First-principles data

[SevenNet-0 (machine-learned potential)] KYF4 (R-3m), +4.5% shear strain between [0001] and [1-100] (remark: without LO-TO splitting): maximum zone-center phonon frequency (no LO-TO splitting) = 428 cm⁻¹
[DFT (LDA)] Ag3Pd2 (No. 123) (remark: without LO-TO splitting): maximum zone-center phonon frequency (no LO-TO splitting) = 200 cm⁻¹